Calculated properties

GdCoGa5 (space group P4/mmm) by r²SCAN -> bulk modulus 94 GPa